Computed values

Within rev-vdW-DF2//r2SCAN+rVV10, the etch step (*Ge)2(*SiH)GeH + Br(g) → (*Ge)2(*SiH)Ge• + HBr(g) (Br• taking H) on Si0.5Ge0.5(100)-(2×1), with one H on each dimer atom (1.22 nm² cell) (remark: not checked against measurements; one random arrangement of the alloy) is found to have an E_des of the gaseous product of 0.30 eV.
The etch step (*O)2SiF2 + HF(g) + HF(g) → (*O)SiF3 + *OH + HF(g) (HF breaking the Si-O back bond, with a second HF as the proton's relay) on amorphous SiO2 with 4.1 OH per nm² (at a site where one Si atom starts bonded to F at 1.58, F at 1.58, O at 1.59, O at 1.61 Å, 1.45 nm² cell) was studied in RPBE//r2SCAN+rVV10 (remark: not checked against measurements; a better way to the gas may need less; one patch of a glass that a learned potential made; one site of one small amorphous model; the reference surface relaxed to a lower form; the surface is metastable, as it has a lower form), where its E_des(product) equals 0.36 eV.
The reaction Si-H* + Ir(acac)3 → Si-Ir(acac)2* + Hacac (ligand exchange on a hydrogen-ended surface) on dimerized Si(100)-(2×1), θ(H) = 1 ML, one H on every dimer atom (1.18 nm² cell) was studied in HSE06-D3(BJ)//r2SCAN+rVV10 (remark: not checked against measurements), where its energy required to desorb the gaseous product equals 0.85 eV.
Within HSE06-D3(BJ)//r2SCAN+rVV10 with a CCSD(T) cluster correction, the etch step (*N)2(*NH)SiF + HF(g) + NH3(g) → (*N)(*NH)SiF2 + *NH + NH3(g) (HF breaking the Si-N back bond (to *N), with NH3 as the proton's relay) on β-Si3N4(0001) with 6.0 OH and 6.0 NH per nm² (1.50 nm² cell) (remark: not checked against measurements; a better way to the gas may need less; the surface is metastable, as it has a lower form) is found to have an E_des of the gaseous product of 0.37 eV.
Within ωB97M-V//r2SCAN+rVV10, the reaction O-H* + Hf(NMe2)4 → O-Hf(NMe2)3* + HNMe2 (first ligand exchange) on monoclinic HfO2(-111) ALD starting surface with 2.3 terminal hydroxyls and 2.3 bridging hydroxyls (OH) per nm² (1.31 nm² cell) (remark: not checked against measurements; includes a rearrangement after desorption) is found to have an energy required to desorb the gaseous product of -0.07 eV.
Within rev-vdW-DF2//r2SCAN+rVV10, the reaction O-H* + ZrCp(NMe2)3 → O-Zr(C5H5)(NMe2)2* + HNMe2 (first ligand exchange) on hydroxylated α-Al2O3(0001), with 15.3 bridging OH per nm² (1.37 nm² cell) (remark: not checked against measurements; includes a rearrangement after desorption) is found to have an energy required to desorb the gaseous product of -0.44 eV.
The reaction GeH3* + H* → GeH2* + H2(g) (elimination from an adsorbed fragment; the group's H leaves with the other site's H) at neighbouring atoms of two dimers in one row (Ge-GeH3 and Ge-H) on otherwise hydrogen-terminated Ge(001) 2x1 surface (2.56 nm² cell) was studied in HSE06-D3(BJ)//r2SCAN+rVV10 with a ωB97M-V cluster correction (remark: not checked against measurements; includes a rearrangement after desorption), where its energy required to desorb the gaseous product equals -1.23 eV.